Computed values

| Compound | Space group | System | Theory | Density of states within about 0.4 eV of the Fermi level [states/eV per atom] |
|---|---|---|---|---|
| monoclinic SiGe8C | Cm | - | GFN1-xTB (tight binding) | 0.137 |
| orthorhombic Sc7Te | Cmcm | Cl_{Te}, substitution level 1/4 | DFT-HSE06 | 0.827 |